Computed values

tetragonal rutile tin dioxide, Ge$_{\mathrm{Sn}}$ defect, in the growth that favours it most / r2SCAN with HSE06 band edges / formation energy with Fermi level at valence band top (charge +2) 0.46 eV / formation energy with Fermi level at valence band top (charge +1) 0.07 eV / formation energy with Fermi level at valence band top (charge 0) 0.42 eV